First-principles data

According to DFT (LDA), KNaTiF6 (P312) has a volume per atom of 15.1 Å^3/atom.

According to PET-OMat-S (machine-learned potential), SrHfO₃ (Imma) (cell parameters taken from SrPtO₃) has a lowest zone-centre optic mode frequency (negative when imaginary) of 90.38 cm-1.

At the PET-OMAD-S (machine-learned potential) level, RbLiZnO2 (P3m1) shows a bulk modulus B_0 of 72 GPa.

At the DFT (r2SCAN) level, BaRh₂GeAs (Fmm2) shows a cell length a of 5.790 Å, a b lattice parameter of 5.792 Å, a density ρ of 7.530 g/cc, a mean NN distance of 2.634 Å and an As–neighbour distance averaged over the 4 closest atoms of 2.428 Å.

According to PBEsol on HSE06 bands + spin-orbit coupling, RbLiSe (P4/nmm) has a directionally averaged electron mobility at 300 K of 81.92 cm2/V·s, an electron mobility in the ab plane at 300 K of 82.04 cm2/V·s and an electron mobility (∥ c, 300 K) of 81.70 cm2/V·s.

At the hybrid DFT (HSE06) level, MgSnO3 (Cmcm) shows a ΔH_f of -1.98 eV atom⁻¹.

At the MS0 level, GaAl₂Sb₃ (I4̄m2) (at p = 0.5 GPa) shows a theoretical smallest valence-to-conduction band gap at the same k-point of 1.047 eV.

At the SOGGA11 level, Ti₃TaIn₂ (P4/mmm) (at p = 10 GPa) shows a volume per atom of 18.1 Å^3/atom.

At the r2SCAN+SOC level, Sc₂AsTe (R3m) shows a volume per atom of 23.0 Å^3/atom.

At the DFT (PBEsol) level, HfIn₂ (P4/mmm) shows a bulk modulus B_0 of 80 GPa.

At the SevenNet-0 (machine-learned potential) level, Zr₂MoB₆ (P6/mmm) (remark: without LO-TO splitting) shows a highest Γ-point phonon frequency of 774 cm-1.

At the sX-LDA level, Hf2Zr3Rh (R-3m) (on the lattice of Hf2Ti3Rh) shows a near-Fermi-level density of states (DOS, window half-width ≈ 0.2 eV) of 0.837 states/eV per atom.

According to DFT (r2SCAN), ordered Ta₀.₅Nb₀.₅W₂ (P3̄m1) has a volume per atom of 16.5 Å^3/atom.

According to HSE06+D3(BJ), Bi₄Te₄I₃Cl (Cm) has a theoretical smallest valence-to-conduction band gap at the same k-point of 1.689 eV.

According to DFT (PBEsol), TiSi₃C₄ (Amm2) (remark: doubtful) has an electron effective mass of 0.54 m_e.

According to DFT (PBEsol), SrAgP (P6̄m2) (cell parameters taken from SrPdP) has a (ρλ)_ab of 23.99 10⁻¹⁶ Ω m² and a ρλ along the c-axis of 37.86 10⁻¹⁶ Ω m².

According to DFT (PBEsol), Al2SbBi (P-4m2) (remark: without LO-TO splitting) has a highest Γ-point phonon frequency of 323 cm-1.

At the DFT (PBEsol) level, NaIrTe₂ (P6₃/mmc) (-1.5% (0001) biaxial strain) shows a theoretical bandgap of 0.43 eV.

According to Stillinger-Weber (force field), CdHg3Te4 (Amm2) has a volume per atom of 33.8 Å^3/atom.

According to DFT (LDA), Al₃BSb₃As (Amm2) has an electron effective mass of 0.19 m_e.

At the DFT (r2SCAN) level, CaMg₂Cd₃ (P4/mmm) shows a volume per atom of 23.0 Å^3/atom.

At the optB88-vdW level, Si2GeSn (Fmm2) (+1.5% uniaxial strain along [001]) shows an energy relative to the unstrained structure of 1.472 meV per atom and a σ (uniaxial, tension positive) of 1.220 GPa.

According to DFT (PBEsol), Be₂PN₃ (Cmc2₁) has a ΔH_f of -1.16 eV atom⁻¹.

At the DFT (r2SCAN) level, W₂Si₃C₅ (R3m) shows a near-Fermi-level density of states (DOS, window half-width ≈ 0.2 eV) of 0.282 states/eV per atom.